formula & space group & functional & splitting of the top two valence bands [eV] \\
\hline
trigonal NaInGa$_2$Br$_8$ & P$\bar{3}$, No. 147 & r²SCAN+rVV10 & 0.01 \\
orthorhombic NbO$_2$F & P2$_1$2$_1$2$_1$, No. 19 & DFT (r2SCAN) & 0.00 \\